Computed values

r2SCAN meta-GGA run on Na₂CuTaSe₄ (space group I222, no. 23) finished: ρ_calc = 4.05 g/cm^3, formation energy with respect to competing phases = 55 meV/atom, cohesive energy of the solid = 3.95 eV/atom
r2SCAN meta-GGA run on Cu2Be3S4 (space group P-4m2) finished: atomic volume = 14 Å³/atom
the learned potential PET-MAD, at its own relaxed structure and not DFT's run on PtRhSe₂Br₂ (space group P2/m, no. 10) finished: MLIP-relaxed volume = 25.51 Å³/atom, formation energy (MLIP relaxation, no DFT) = -0.435 eV/atom, ML-predicted energy above hull at the ML-relaxed geometry = 88 meV/atom
r2SCAN meta-GGA run on V2SiB2 (space group P63/mmc) finished: atomic volume = 10 Å³/atom
r2SCAN meta-GGA run on CsScO₂ (space group Fd3̄m, no. 227) finished: enthalpy of formation = -2.9 eV/atom
r2SCAN+rVV10 with independent particles and HSE06's gap, where absorption reaches 1 per μm run on CsBi₂CuS₄ (space group Cmc2₁, no. 36), gap: HSE06, wavelength: 589, thickness: 500 finished: E(α = 1 μm⁻¹) = 1.33 eV
DFT (PBE) run on La₂Au₂Sn (space group P4/mbm, no. 127) finished: net spin moment = 0.0 μB per atom
DFT (PBE) run on AuIn2 (space group C2/m) finished: enthalpy of formation = -0.2 eV/atom; vs expt.: AuIn2 (Fm-3m): formation enthalpy -18 kcal/mol (298.15 K)
r2SCAN meta-GGA run on MnVO₃ (space group Cmcm, no. 63) finished: atomic volume = 10 Å³/atom
a search for the first decomposition (r2SCAN), in part estimated by learned potentials run on LiTlSr₂O₄ (space group P2/m, no. 10) (remark: the crystal is unstable) finished: O₂ release energy = 0.52 eV per molecule
r2SCAN meta-GGA run on PbLu₂F₈ (space group C2/m, no. 12) finished: enthalpy of formation = -3.9 eV/atom
HSE06 hybrid DFT run on Ni₂SiO₄ (space group Fd3̄m, no. 227) finished: calculated min. direct gap = 4.98 eV